First-principles data

Crystal; System; Functional; Remark; Result
non-crystalline In–Ga–Zn oxide with [In]:[Ga]:[Zn] = 4:1:1; "Ga atom (with a share of the trapped electrons; neighbours O at 1.94, 1.97, 2.01 and 2.02 Å; nearest metal In at 2.77 Å; 4.69 Å from the defect) at interstitial H (charge -1; as a hydroxyl; nearest metals In at 2.6 Å, In at 2.6 Å, Zn at 2.7 Å, In at 2.8 Å and In at 2.8 Å)"; r²SCAN; "such values missed their lab check; a learned potential made the glass; metals trap two of the electrons, and in HSE06 such forms are almost never as stable as charge +1"; "NQCC C_Q for Ga-71 16.9 MHz; EFG tensor asymmetry 0.29"
alpha-quartz SiO2; complex formed by hydrogen in an interstitial position and phosphorus incorporated on the silicon sublattice, charge 0, C1 symmetry, local vibrational mode: the 5th highest of 6, mainly a stretch of O-P, in a phonon gap; r²SCAN; -; "fraction of the mode's kinetic energy on one O atom 1.60 Å from the defect P atom 0.41; fraction of the mode's kinetic energy on one O atom 1.63 Å from the defect P atom 0.21; proportion of the vibrational mode's kinetic energy localised on the phosphorus of the defect 0.10; normalized kinetic energy distribution (KED) weight of the Si atom contributing most to the mode out of 3 nearby 0.07; fraction of the mode's kinetic energy on one O atom 1.67 Å from the defect P atom 0.06; modal KE fraction (nearby Si, 2nd highest value of 3) 0.04"
HF attack on a Ti(OH)3-OTi(OH)3 cluster representing TiO2 with Ti–O bond rupture in aqueous medium; pathway with the entering group first bound to the metal, at 1 M etchant with 3 more explicit waters; ωB97M-V/SMD//B3LYP-D4; "this method missed its lab check; includes the metal's uptake of water; the metal may hold too few waters; forms with a further bridge, which can be much lower, were left out"; "reactant-complex free energy at 25 °C, referenced to the free reactants 21.6 kJ mol⁻¹; relative free energy ΔG of IM1 at 25 °C (bond still intact, new ligand other than water at the metal centre, separated reactants taken as zero) -24.8 kJ mol⁻¹; Gibbs energy ΔG at 25 °C of transition state 2 (3 hydrogen transfers) referenced to infinitely separated reactants 23.3 kJ mol⁻¹; relative free energy of the bond-intact second intermediate bearing a new non-aqua ligand on the metal (25 °C, sum of isolated reactants set to zero) 0.6 kJ mol⁻¹; G_rel of the 3rd TS (Ti-O bond-breaking step, T = 25 °C, zero at isolated reactants) 16.1 kJ mol⁻¹; Gibbs energy ΔG of the post-reactive complex relative to the reactants at infinite separation (25 °C) 8.9 kJ mol⁻¹"
monoclinic ZrO2(001) with a bridging hydroxyl coverage of 7.5 OH/nm²; reaction O-H* + Zr(NMe2)4 → O-Zr(NMe2)3* + HNMe2 (first ligand exchange), 1.07 nm² slab cell; RPBE//r2SCAN+rVV10; "not checked against measurements; crowded by its periodic images"; E_ads before reaction (negative = bound) 1.60 eV